First-principles data

GeSi9 [I-4], -2.4% biaxial strain in the (001) plane, other dimensions held; PBEsol; mean NN distance: 2.318 angstrom; shortest Si–neighbor distance in the first coordination shell: 2.314 angstrom; maximum distance from Si to its first-shell neighbors: 2.357 angstrom
trigonal VNb₂N₃ (vanadium niobium nitride) [P-3m1], constrained to the TiNb₂N₃ lattice; PBE; mean NN distance: 2.166 angstrom; ⟨d_NN⟩ (V site, 6-fold coordination): 2.120 angstrom
Re₂S₂SeTe, atomically thin sheet; PBE; mean NN distance: 2.467 angstrom; separation of the outermost nuclei along the surface normal: 3.811 angstrom; cell length a: 3.137 angstrom; cell parameter along the b axis: 5.835 angstrom; ⟨d_NN⟩ (Re site, 6-fold coordination): 2.544 angstrom
monoclinic BiSb₅Te₉ [Cm], under biaxial strain of +2.4% in the (001) plane, other dimensions fixed; PBE+D3(BJ); mean NN distance: 3.065 angstrom; shortest Te–neighbor distance in the first coordination shell: 3.017 angstrom; maximum distance from Te to its first-shell neighbors: 3.241 angstrom
cubic Rb₂WCl₆ (rubidium tungsten chloride) [Fm-3m], constrained to the Cs₂WCl₆ lattice; PBE; mean NN distance: 2.691 angstrom; ⟨d_NN⟩ (Rb site, 12-fold coordination): 3.737 angstrom
GaAs (gallium arsenide), +2.25% shear, axes [110] and [001]; PBEsol; mean NN distance: 2.453 angstrom; shortest As–neighbor distance in the first coordination shell: 2.453 angstrom; maximum distance from As to its first-shell neighbors: 2.476 angstrom
Si9C [Imm2], +2.25% shear strain between [001] and [010]; PBEsol; mean NN distance: 2.173 angstrom; shortest C–neighbor distance in the first coordination shell: 1.911 angstrom; maximum distance from C to its first-shell neighbors: 2.083 angstrom
AgO4I [I-42m], +1% biaxial strain in the (001) plane, other dimensions held; PBE+D3(BJ); mean NN distance: 1.921 angstrom; shortest O–neighbor distance in the first coordination shell: 1.811 angstrom; maximum distance from O to its first-shell neighbors: 1.811 angstrom
tetragonal PtCu₃As₂ (platinum copper arsenide) [P-4m2], +1.5% shear, axes [001] and [110]; LDA; mean NN distance: 2.434 angstrom; shortest Cu–neighbor distance in the first coordination shell: 2.363 angstrom; maximum distance from Cu to its first-shell neighbors: 2.712 angstrom
3R-AgInO₂, under biaxial strain of +1% in the (0001) plane, other dimensions fixed; PBEsol; mean NN distance: 2.100 angstrom; shortest O–neighbor distance in the first coordination shell: 2.071 angstrom; maximum distance from O to its first-shell neighbors: 2.189 angstrom
monoclinic ScBN₂ [C2/m], under biaxial strain of +2.4% in the (001) plane, other dimensions fixed; PBE; mean NN distance: 1.681 angstrom; shortest N–neighbor distance in the first coordination shell: 1.433 angstrom; maximum distance from N to its first-shell neighbors: 1.596 angstrom
CrTiHfN3 [I4mm], +6.75% shear strain between [110] and [001]; PBEsol; mean NN distance: 2.039 angstrom; shortest N–neighbor distance in the first coordination shell: 1.960 angstrom; maximum distance from N to its first-shell neighbors: 2.293 angstrom
1T-SnSe₂ [P-3m1], under biaxial strain of +2% in the (0001) plane, other dimensions fixed; PBE+D3(BJ); mean NN distance: 2.751 angstrom; shortest Sn–neighbor distance in the first coordination shell: 2.751 angstrom; maximum distance from Sn to its first-shell neighbors: 2.751 angstrom
orthorhombic Ta₂O₅ (tantalum oxide) [Cmmm], +3% strain along [001], no Poisson relaxation; PBE; mean NN distance: 1.959 angstrom; shortest O–neighbor distance in the first coordination shell: 1.907 angstrom; maximum distance from O to its first-shell neighbors: 2.223 angstrom
cubic Y-Zr-Pt compound YZrPt₄ [F-43m], constrained to the ScZrPt₄ lattice; PBEsol; mean NN distance: 2.775 angstrom; ⟨d_NN⟩ (Y site, 16-fold coordination): 3.113 angstrom
monoclinic SO₆I₂ [C2/c], +1.5% shear, axes [010] and [100]; PBE+D3(BJ); mean NN distance: 1.720 angstrom; shortest I–neighbor distance in the first coordination shell: 1.995 angstrom; maximum distance from I to its first-shell neighbors: 2.018 angstrom